Calculations on CsMg4PAs2 in P4/mmm (external pressure of 1.5 GPa) with DFT-PBEsol yield a volume per atom of 24.5 Å³/atom. With BEEF-vdW, we obtain for HfTiAg4Al2 in P-6m2 (on the lattice of HfTiPd4Al2) a calculated bandgap energy of 0.00 eV. Calculations on SrFe2Sb2 in P-3m1 with PBEsol+SOC yield a calculated bandgap energy of 0.00 eV. Calculations on GaAl4As2Bi3 in I-4m2 with hybrid DFT (HSE06) yield a calculated lowest direct bandgap of 0.635 eV.